CuGaSn2O6 [R3] | MACE-MPA-0 (machine-learned potential) | bulk modulus: 150 GPa